Au4Pd3 in Immm
functional: HSE06
D(E) averaged from about 0.4 eV below to about 0.4 eV above EF: 0.316 states/eV per atom

hexagonal Ga₂S₃, substitutional B impurity at the Ga site (B_Ga) (site 2 of 2), 1 in 12
functional: B3LYP
theoretical largest gap near EF: 3.027 eV
theoretical energy gap between occupied and unoccupied states: 3.027 eV
measured: undoped Ga2S3 (α, monoclinic, Cc): optical gap 3.44 eV

IrSnS₄ in P2/m, No. 10
functional: optB88-vdW
D(E) averaged from about 0.2 eV below to about 0.2 eV above EF: 0.463 states/eV per atom

Sc₂InHf₂N₅ in C2/m, No. 12
functional: PBEsol
D(E) averaged from about 0.4 eV below to about 0.4 eV above EF: 0.229 states/eV per atom

ordered Ta₀.₆₂₅Nb₀.₃₇₅C in P4/mmm, No. 123, substitutional Pb impurity at the Ta site (Pb_Ta) (site 2 of 2), 1 in 10
functional: r2SCAN+SOC
substitutional energy: 8.05 eV

TaNb2Ge6 in C222, (001) surface, 6.7 Å film
functional: HSE06
work function: 4.32 eV

NaMoF₆ in Fm-3m, No. 225, (001) facet, 8.4 Å film
functional: PBEsol+DMFT
largest screened d-shell local moment in the paramagnetic phase: 0.914 μ_B
largest instantaneous d-shell moment m_inst: 1.489 μ_B

LiAlSe2 in Pna21, (010) surface, 4.1 Å film
functional: PBEsol
IP: 6.05 eV

Y₅S₆ in C2/m, No. 12
functional: r2SCAN
theoretical VBM–CBM gap: 0.00 eV

ordered W₀.₂₅Mo₀.₇₅SSe in Imm2, No. 44
functional: PBEsol
theoretical largest gap near EF: 0.907 eV
theoretical energy gap between occupied and unoccupied states: 0.907 eV

Mn₈FeCoPt₆ in Fmmm, No. 69
functional: vdW-DF2
remark: not the ground state
net magnetization: 2.11 μB per atom

ordered Zr₀.₅Ti₀.₅Te₂ in P2/m, No. 10, substitutional Bi impurity at the Te site (Bi_Te) (next to 1 Ti and 2 Zr), 1 in 16
functional: r2SCAN
D(E) averaged from about 0.4 eV below to about 0.4 eV above EF: 0.407 states/eV per atom

ZrPtS₃Se in P3m1, No. 156, neutral Zr-on-Pt antisite (Zr_Pt), 24-atom cell
functional: r2SCAN+rVV10
theoretical largest gap near EF: 0.725 eV
theoretical energy gap between occupied and unoccupied states: 0.725 eV

Sc₃Zr₂N₄ in R-3m, No. 166
functional: LDA
D(E) averaged from about 0.2 eV below to about 0.2 eV above EF: 0.335 states/eV per atom

HfZrMoIr in F-43m, (110) surface, 6.9 Å film
functional: r2SCAN+SOC
remark: doubtful: it includes the strain energy of another functional's geometry
specific surface energy: 2.46 J/m2

V4ZnC2S in P-6m2, (11-20) surface, 6.0 Å film
functional: r2SCAN
theoretical VBM–CBM gap: 0.00 eV

Mn3FeCo10 in Pm
functional: PBEsol
formation energy: 0.03 eV per atom

In3Ga2P2As3 in Cm, (010) surface, 6.2 Å film
functional: PBEsol
specific surface energy: 0.67 J/m2

TiFe3Al2 in P4/mmm, (101) surface, 10.9 Å film
functional: r2SCAN
remark: doubtful: it includes the strain energy of another functional's geometry
specific surface energy: 2.26 J/m2

HfNbMn₂ in Fm-3m, No. 225, (110) facet, 8.7 Å film
functional: LDA
remark: doubtful: it includes the strain energy of another functional's geometry
specific surface energy: 2.81 J/m2

ordered Ga₁.₂₅Al₀.₇₅NP in Pm, No. 6, substitutional S impurity at the P site (S_P) (site 2 of 4), 1 in 8
functional: r2SCAN
lattice parameter a: 6.065 angstrom
b: 3.499 angstrom
unit cell dimension c: 11.58 angstrom
mean dopant-site bond length (CN = 4): 2.353 angstrom
relative change in volume per atom: 0.319 %

V₂MoMn in Fm-3m, No. 225, substitutional Fe impurity at the Mn site (Fe_Mn), 1 in 8
functional: PBEsol
substitutional energy: 0.03 eV

CoPt5 in Cmmm, (010) surface, 11.6 Å film
functional: r2SCAN
D(E) averaged from about 0.2 eV below to about 0.2 eV above EF: 0.983 states/eV per atom
spin polarization near EF: -11.35 %
highest spin magnetic moment among all atomic sites: 2.340 μ_B

MgY₂Ag in P4/mmm, No. 123, (110) facet, 7.8 Å film
functional: HSE06
work function: 3.49 eV

Ti₆IrGe₂ in P-62m, No. 189, neutral Ti vacancy (V_Ti) (14-fold site), 27-atom cell
functional: HSEsol
D(E) averaged from about 0.4 eV below to about 0.4 eV above EF: 0.694 states/eV per atom

NbTe₅ in Cmcm, No. 63, substitutional Ta impurity at the Nb site (Ta_Nb), 1 in 6
functional: r2SCAN+rVV10
remark: doubtful: the cells may differ in a second way, such as a distortion that only some of them made, so their differences needn't come from the stated change
D(E) averaged from about 0.4 eV below to about 0.4 eV above EF: 0.396 states/eV per atom

ZnAlSbTe in R3m, No. 160, (11-20) facet, 4.3 Å film
functional: HSE12
remark: doubtful: it includes the strain energy of another functional's geometry
specific surface energy: 0.38 J/m2

enargite-type Cu₃PSe₄, substitutional Ag impurity at the Cu site (Ag_Cu) (site 1 of 2), 1 in 12
functional: r2SCAN
substitutional energy: 0.18 eV

In2BAs3 in P3m1, Cd substituting for In (site 4 of 4), 1 in 16
functional: r2SCAN
highest spin magnetic moment among all atomic sites: 0.092 μ_B

MnP-type VS, (110) facet, 8.3 Å film
functional: vdW-DF-cx
remark: doubtful: it includes the strain energy of another functional's geometry
specific surface energy: 1.86 J/m2

Sr₂CaGa₂Ge₂ in Immm, No. 71, (010) facet, 6.9 Å film
functional: HSE06
remark: doubtful: it includes the strain energy of another functional's geometry
specific surface energy: 0.90 J/m2

Mn₃CuAl₄ in P4/mmm, No. 123, neutral Mn-on-Cu antisite (Mn_Cu), 32-atom cell, from the pure elements
functional: PBEsol
remark: doubtful
E_form: 0.08 eV